Simulation summary

Formula; Space group; Theory; Remark; Energy of mixing from In4PSb3 and Ga4PSb3 in the Cm structure [meV/atom]
In3GaPSb3; Cm; PBE; doubtful: it includes the strain energy of another functional's geometry; 34.81